First-principles data

compound & case & theory & remark & result \\
\hline
Cu(100), with half a layer of Cl in fourfold hollows (c(2×2)) & reaction RuO4 → RuO3(Cl)* + O* (insertion of its Ru=O into the surface's bond to Cl, with what it took from the surface in brackets, in which further bonds part too), 1.01 nm² cell & rev-vdW-DF2//r2SCAN+rVV10 & r2SCAN+rVV10 missed its lab check on barriers; a higher saddle may lie on the way; the saddle may be that of another motion & energy barrier with respect to the adsorbed state 1.32 eV; transition-state energy relative to the separated reactants 1.05 eV \\
bare TiN(100) & reaction [C4H7O]* + Mo(CO)6 → [C4H7O]Mo(CO)5* + CO at a full inhibitor layer of butanal (bound by butanal → C4H7O* + ½ H2; 5.6 per nm²), less one molecule per cell,, 1.78 nm² cell, gas at 10 Pa & transition-state theory on optB88-vdW//r2SCAN+rVV10 & not checked against measurements; an unconfirmed saddle; with estimated vibrations & log10 of the site-normalized net reaction rate in s⁻¹ at 150 °C, with competing channels neglected -18.6; log10 of the site-normalized net reaction rate in s⁻¹ at 250 °C, with competing channels neglected -15.4; log10 of the site-normalized net reaction rate in s⁻¹ at 350 °C, with competing channels neglected -13.2 \\
pristine Pt(111) & bis(2,4-dimethylpentadienyl)ruthenium adsorbed, 1.07 nm² cell, gas at 10 Pa & transition-state theory on rev-vdW-DF2//r2SCAN+rVV10 & this method missed its lab check on desorption; its electronic state is in doubt; the adsorbed molecule has a nearly broken bond & log10 θ_mol,eq (fractional, non-reactive) at 250 °C 0.0 \\
amorphous TiO₂ surface with an OH density of 4.1 nm⁻² and chemisorbed O-MoH(C₅H₅)₂* formed when MoCp2H2 reacts at O-H* and releases H₂ & reaction MoH(C5H5)2* + H2 → MoH2(C5H5)2* + H* (with that H on an atom that held the fragment, and then MoC10H12 leaves to the gas), 1.46 nm² cell, gas at 10 Pa & transition-state theory on optB88-vdW//r2SCAN+rVV10 & not checked against measurements; an approximate top, which may be no true saddle; an upper limit; one patch of a glass that a learned potential made; with estimated vibrations & log10 of the site-normalized net reaction rate in s⁻¹ at 150 °C, with competing channels neglected -4.2; log10 of the site-normalized net reaction rate in s⁻¹ at 250 °C, with competing channels neglected -2.7; log10 of the site-normalized net reaction rate in s⁻¹ at 350 °C, with competing channels neglected -1.6; log10 of the site-normalized net reaction rate in s⁻¹ at 450 °C, with competing channels neglected -0.8 \\
pristine Co(0001) & MoO2Cl2 adsorbed on a full inhibitor layer of butylphosphonic acid (bound by BuPO3H2 → PC4H10O3* + ½ H2; 5.4 per nm²), less one molecule per cell,, 1.47 nm² cell, gas at 10 Pa & transition-state theory on rev-vdW-DF2//r2SCAN+rVV10 & not checked against measurements; it binds more strongly between the inhibitors; rates may be too high at low temperature; with estimated vibrations & log10 θ_mol,eq (fractional, non-reactive) at 400 °C -8.3 \\
amorphous Al₂O₃ surface with an OH density of 7.2 nm⁻² & MoCl5 adsorbed on a full inhibitor layer of isopropanol (bound by iPrOH + OH* → C3H7O* + H2O; 3.6 per nm²), 1.11 nm² cell & r2SCAN+rVV10 & not checked against measurements; one patch of a glass that a learned potential made; the slab has a lower form & adsorption energy for molecular (undissociated) adsorption, negative if favourable -0.42 eV \\
(0001) surface of wurtzite CoO bearing 5.7 bridging OH groups per square nanometre, representing cobalt native oxide & reaction [C4H9O3P]H* + Ru(EtCp)2 → [C4H9O3P]Ru(EtCp)* + EtCpH (Ru(EtCp)2 = bis(ethylcyclopentadienyl)ruthenium) at a full inhibitor layer of butylphosphonic acid (bound by BuPO3H2 → PC4H10O3* + H*; 2.8 per nm²), 1.40 nm² cell, gas at 10 Pa & transition-state theory on optB88-vdW//r2SCAN+rVV10 & not checked against measurements; an unconfirmed saddle; this method nearly closes the oxide's gap; with estimated vibrations & Arrhenius activation energy of the reaction from the adsorbed state at 250 °C 1.61 eV; log10 of the forward rate constant from the adsorbed state (s⁻¹) at 250 °C -2.2; log10 of the backward rate constant (s⁻¹) at 250 °C 6.0; base-10 logarithm of the per-site forward rate in s⁻¹ at 250 °C, assuming no reverse reaction -4.9 \\
hydroxylated monoclinic ZrO2(-111), with 4.5 bridging OH per nm², carrying the product of O-H* + Mo(MeCp)(CO)2(NO) → O-Mo(CO)2(NO)* + MeCpH & reaction Mo(CO)2(NO)* + H2 → MoH(CO)2(NO)* + H* (with that H on an atom that held the fragment), 1.33 nm² cell, gas at 10 Pa & transition-state theory on HSE06-D3(BJ)//r2SCAN+rVV10 & not checked against measurements; the product can fall back, so it assumes a further step that takes 1 s; the reference surface relaxed to a lower form & log10 of the site-normalized net reaction rate in s⁻¹ at 150 °C, with competing channels neglected -2.0; log10 of the site-normalized net reaction rate in s⁻¹ at 250 °C, with competing channels neglected -1.3; log10 of the site-normalized net reaction rate in s⁻¹ at 350 °C, with competing channels neglected -2.4; log10 of the site-normalized net reaction rate in s⁻¹ at 450 °C, with competing channels neglected -3.5 \\
0.50 ML O/W(110) in the (2×1) phase (3-fold hollow sites) & reaction MoO2Cl2 → MoO2Cl* + Cl* at a full inhibitor layer of (dimethylamino)trimethylsilane (bound by SiMe3(NMe2) → SiC3H9* + C2H6N*; 1.2 per nm²), less one molecule per cell,, 1.70 nm² cell, gas at 10 Pa & transition-state theory on rev-vdW-DF2//r2SCAN+rVV10 & not checked against measurements; from a constrained structure, not a true saddle; the product can fall back, so it assumes a further step that takes 1 s; with estimated vibrations & log10 of the site-normalized net reaction rate in s⁻¹ at 250 °C, with competing channels neglected 3.6; log10 of the site-normalized net reaction rate in s⁻¹ at 400 °C, with competing channels neglected 2.2; log10 of the site-normalized net reaction rate in s⁻¹ at 550 °C, with competing channels neglected -0.7 \\
NiSi(010) (bare, space group Pnma, shortest axis b) & tetrakis(dimethylamido)hafnium adsorbed, 1.13 nm² cell, gas at 10 Pa & transition-state theory on optB88-vdW//r2SCAN+rVV10 & not checked against measurements; crowded by its periodic images; the slab has a lower form & log10 θ_mol,eq (fractional, non-reactive) at 250 °C 0.0 \\
amorphous Si3N4 with 4.3 NH2 and 4.3 NH per nm² & reaction [C8H17O3P]H* + HfCp(NMe2)3 → [C8H17O3P]Hf(C5H5)(NMe2)2* + HNMe2 (HfCp(NMe2)3 = (cyclopentadienyl)tris(dimethylamido)hafnium) at a full inhibitor layer of octylphosphonic acid (bound by OctPO3H2 + NH2* → PC8H18O3* + NH3; 4.3 per nm²), less one molecule per cell,, 1.16 nm² cell, gas at 10 Pa & transition-state theory on ωB97M-V//r2SCAN+rVV10 & not checked against measurements; its edge-sharing tetrahedra may be unusually reactive; one patch of a glass that a learned potential made; the reference layer relaxed to a lower form; the slab has a lower form; with estimated vibrations & Arrhenius activation energy of the reaction from the adsorbed state at 250 °C 1.31 eV; log10 of the forward rate constant from the adsorbed state (s⁻¹) at 250 °C -3.6; log10 of the backward rate constant (s⁻¹) at 250 °C -3.4; Arrhenius activation energy of the gaseous product's desorption step, 250 °C 0.89 eV; log10(k_des/s⁻¹) of the gaseous product at 250 °C 9.8; base-10 logarithm of the reactive sticking coefficient, 250 °C -15.6 \\
Ge(100)-(2×1), with one H on each dimer atom & reaction Ge-H* + Ru(tmm)(CO)3 → Ge-Ru(CO)3(tmm·H)* (Ru(tmm)(CO)3 = tricarbonyl(trimethylenemethane)ruthenium), 1.28 nm² cell & rev-vdW-DF2//r2SCAN+rVV10 & r2SCAN+rVV10 missed its lab check on barriers & energy barrier with respect to the adsorbed state 1.28 eV; transition-state energy relative to the separated reactants 0.93 eV \\
amorphous HfO₂ surface with an OH density of 6.7 nm⁻² & tris(acetylacetonato)ruthenium adsorbed, 2.39 nm² cell & r2SCAN+rVV10 & one patch of a glass that a learned potential made & change in the surface-normal dipole moment per cell on adsorption, positive if its positive end is on the vacuum side 0.40 e Å; ΔE_ZPE of adsorption 0.04 eV; adsorption entropy from harmonic vibrational frequencies at 250 °C and 1 bar -251 J/(mol K) \\
amorphous Ta₂O₅ surface with an OH density of 4.7 nm⁻² & reaction O-[C5H13O2Si]* + MoCl5 → O-MoCl4* + [C5H13O2Si]Cl at a full inhibitor layer of trimethoxy(propyl)silane (bound by Si(nPr)(OMe)3 + H* → SiC5H13O2* + CH4O; 1.6 per nm²), 1.27 nm² cell, gas at 10 Pa & transition-state theory on HSE06-D3(BJ)//r2SCAN+rVV10 & not checked against measurements; an unconfirmed saddle; one patch of a glass that a learned potential made; the slab has a lower form; with estimated vibrations & log10 of the site-normalized net reaction rate in s⁻¹ at 250 °C, with competing channels neglected -4.5; log10 of the site-normalized net reaction rate in s⁻¹ at 400 °C, with competing channels neglected -3.7; log10 of the site-normalized net reaction rate in s⁻¹ at 550 °C, with competing channels neglected -3.1 \\
pristine Ru(0001) & reaction Al(iBu)3 → C12H26Al* + H* (by C-H scission; Al(iBu)3 = triisobutylaluminium) at a full inhibitor layer of aniline (bound by aniline → C6H6N* + ½ H2; 1.9 per nm²), 1.57 nm² cell & optB88-vdW//r2SCAN+rVV10 & not checked against measurements & transition-state energy relative to the separated reactants -0.61 eV; energy barrier with respect to the adsorbed state 1.38 eV; E_TS(inhibited) − E_TS(uninhibited), each at its best site 1.45 eV; reaction energy before product desorption, relative to the separated reactants -1.43 eV \\
fluorine-functionalized amorphous SiO₂ at a coverage of 4.1 F/nm² & reaction MoOCl4 → MoOCl3* + Cl* (opening one of the surface's Si-O bonds), 1.45 nm² cell & r2SCAN+rVV10 & this method missed its lab check on barriers; a higher saddle may lie on the way; one patch of a glass that a learned potential made; the slab has a lower form & energy barrier with respect to the adsorbed state 1.30 eV; transition-state energy relative to the separated reactants 0.60 eV \\
pristine Mo(110) & reaction Mo(CO)6 → Mo(CO)5* + CO* at a full inhibitor layer of N,N-dimethylaniline (bound by PhNMe2 → C8H10N* + ½ H2; 2.0 per nm²), less one molecule per cell,, 1.54 nm² cell & optB88-vdW//r2SCAN+rVV10 & not checked against measurements; an unconfirmed saddle & transition-state energy relative to the separated reactants -4.49 eV; energy barrier with respect to the adsorbed state 0.31 eV; E_TS(inhibited) − E_TS(uninhibited), each at its best site -0.18 eV \\
GaN(0001) with three OH and one H₂O per four surface Ga atoms & reaction O-H* + MoF6 → O-MoF5* + HF, 1.05 nm² cell & r2SCAN+rVV10 & the polar slab has an unscreened field; the slab has a lower form & final-state (FS) bond length of the new Mo–O bond 1.78 Å \\
clean TiSi₂(001) with the C54 structure & MoCl5 adsorbed on a full inhibitor layer of ethanol (bound by EtOH → C2H5O* + H*; 5.1 per nm²), 1.57 nm² cell, gas at 10 Pa & transition-state theory on r2SCAN+rVV10 & not checked against measurements; the adsorbed precursor is ionized, so this holds only at about one per cell; the slab has a lower form; with estimated vibrations & log10 θ_mol,eq (fractional, non-reactive) at 400 °C -2.5 \\
Si(110), with one H on each top Si atom & reaction Si-H* + MoCl5 → Si-MoCl4* + HCl, 1.25 nm² cell, gas at 10 Pa & transition-state theory on rev-vdW-DF2//r2SCAN+rVV10 & this method missed its lab check on sticking probabilities; a spin crossing wasn't calculated & log10 of the site-normalized net reaction rate in s⁻¹ at 150 °C, with competing channels neglected -8.4; log10 of the site-normalized net reaction rate in s⁻¹ at 250 °C, with competing channels neglected -6.3; log10 of the site-normalized net reaction rate in s⁻¹ at 350 °C, with competing channels neglected -4.9; log10 of the site-normalized net reaction rate in s⁻¹ at 450 °C, with competing channels neglected -3.9 \\
bare NiAl(110) slab & MoF6 adsorbed, 0.92 nm² cell & r2SCAN+rVV10 & the adsorbed molecule has a nearly broken bond & change in the surface-normal dipole moment per cell on adsorption, positive if its positive end is on the vacuum side -0.52 e Å; ΔWF upon adsorption 1.02 eV; ΔE_ZPE of adsorption -0.01 eV; adsorption entropy from harmonic vibrational frequencies at 250 °C and 1 bar -174 J/(mol K) \\
pristine Rh(111) & reaction MoOCl4 → MoCl4* + O*, 0.99 nm² cell, gas at 10 Pa & transition-state theory on optB88-vdW//r2SCAN+rVV10 & r2SCAN+rVV10 missed its lab check on sticking probabilities; a lower path may exist; a lower, reacted state exists; its electronic state is in doubt; r2SCAN+rVV10's magnetism here may be an artefact; with estimated vibrations & log10 of the forward rate constant from the adsorbed state (s⁻¹) at 250 °C 4.2 \\
Si0.5Ge0.5(100)-(2×1), with one H on each dimer atom & reaction Ge-H* + MoF6 → Ge-F* + MoHF5, 1.22 nm² cell & HSE06-D3(BJ)//r2SCAN+rVV10 & not checked against measurements; one random arrangement of the alloy & reaction energy before product desorption, relative to the separated reactants 0.01 eV; ΔE_r for non-interacting reactants going to non-interacting products 0.74 eV; desorption energy of the gaseous by-product 0.73 eV \\
bare TiC(100) slab & Mo(CO)6 adsorbed, 1.21 nm² cell & r2SCAN+rVV10 & - & change in the surface-normal dipole moment per cell on adsorption, positive if its positive end is on the vacuum side -0.31 e Å; ΔWF upon adsorption 0.46 eV; ΔE_ZPE of adsorption 0.05 eV; adsorption entropy from harmonic vibrational frequencies at 250 °C and 1 bar -232 J/(mol K) \\
amorphous MoO₃ with an OH density of 4.1 nm⁻², as a model of native Mo oxide & reaction O-H* + RuCp2 → O-Ru(C5H5)* + CpH (RuCp2 = bis(cyclopentadienyl)ruthenium), 1.46 nm² cell, gas at 10 Pa & transition-state theory on rev-vdW-DF2//r2SCAN+rVV10 & this method missed its lab check on sticking probabilities; a structure isn't fully relaxed; an electron probably moves on adsorption; an upper limit; from a constrained structure, not a true saddle; its electronic state is in doubt; one patch of a glass that a learned potential made; the adsorbed molecule is an ion; with estimated vibrations & log10 of the forward rate constant from the adsorbed state (s⁻¹) at 250 °C -7.4 \\